compound & symmetry & theory & result \\
\hline
AgAu$_{5}$Zn & P4/mmm & DFT (r2SCAN) & states at the Fermi level 0.29 per eV per atom \\
La$_{2}$RhP & Amm2 & DFT (r2SCAN) & electrons per atom (filled shells, La 5d) 2.0; band centre from the Fermi level (filled shells, La 5d) -2.28 eV; electrons per atom (filled shells, La 4f) 0.2; band centre from the Fermi level (filled shells, La 4f) -1.64 eV; electrons per atom (filled shells, Rh 4d) 8.4; band centre from the Fermi level (filled shells, Rh 4d) -2.04 eV \\
K2Mo4O13 & P-1 & DFT (r2SCAN) & hole mass (at 15° from [111]) 22 m_e; hole mass (at 6° from b) 30 m_e; hole mass (at 16° from [10−1]) 48 m_e \\
Cu6TaVTe8 & P-4m2 & r2SCAN+rVV10 shifted to the HSE06 gap & calculated onset above band gap 0.48 eV; onset of direct absorption at 10 per μm 2.03 eV; direct absorption at 589 nm 16 per μm; efficiency of an ideal solar cell 0.5 μm thick by direct absorption 18.7 % \\
Sc$_{2}$Pt$_{3}$In & P$\bar{3}$m1 & DFT (r2SCAN) & electrons per atom (filled shells, In 5p) 2.4; band centre from the Fermi level (filled shells, In 5p) -3.82 eV \\
SrPt$_{4}$Sn & F$\bar{4}$3m & DFT (r2SCAN) & states at Fermi level with spin-orbit coupling 0.55 per eV per atom \\
Cs3YSb2Te6 & C2/m & r2SCAN+rVV10 & mean Bader charge (Cs) 0.74 e; mean Bader charge (Y) 1.87 e; mean Bader charge (Sb) 0.75 e; mean Bader charge (Te) -0.93 e \\
Sc$_{6}$RhAs$_{2}$ & P$\bar{6}$2m & DFT (r2SCAN) & mean Bader basin volume (Sc) 13.3 Å³; mean Bader basin volume (Rh) 37.2 Å³; mean Bader basin volume (As) 32.4 Å³ \\